* HfSe (space group P4/nmm): r2SCAN+D3(BJ) density of states within about 0.4 eV of the Fermi level 0.434 states/eV per atom, highest zone-centre vibration of the computed cell 227.8 cm⁻¹